First-principles data

optB88-vdW//rev-vdW-DF2 gives CHCCHCHCHCC adsorbed on Rh(100) (remark: the same calculation in rev-vdW-DF2 missed its lab check) an E_f (vs. CH4(g), H2(g)) of 6.16 eV.
r2SCAN+rVV10//rev-vdW-DF2 predicts that CH3CH2O on Ir(111) at an initial Cp coverage of 1.9 nm⁻² (simulation cell of 1.61 nm² in the surface plane) (remark: the same calculation in rev-vdW-DF2 missed its lab check on clean surfaces; the layer has a lower arrangement that the search missed) has a formation energy E_f with respect to gaseous CH4, H2O and H2 of 1.59 eV.